Calculated properties

Crystal & Space group & System & Functional & Result \\
\hline
InAlNSb & #8 & - & DFT-PBEsol & shortest Al–neighbor distance in the first coordination shell 1.849 angstrom; maximum first-shell bond length around aluminum 1.909 angstrom \\
MgCu6Zn & #123 & - & DFT (r2SCAN) & ρ_calc 7.857 g/cm³; mean NN distance 2.566 angstrom; lattice parameter a 3.711 angstrom; length of lattice vector c 7.226 angstrom; mean distance d_avg of the 12 nearest atoms from the Cu site 2.602 angstrom \\
Rb2KVF6 & Fm-3m & -1.2% uniaxial strain along [111] & DFT-PBE & DOS near EF (about ±0.2 eV) 0.755 states/eV per atom; spin polarisation near the Fermi level 100 %; largest on-site spin moment 1.828 μB; ΔE vs. the undeformed cell 0.140 meV atom⁻¹; axial stress under uniaxial loading (tensile positive) -0.258 GPa \\
W4Se5Te3 & #156 & - & PBE+D3(BJ) & formation energy from the elements -0.35 eV/atom \\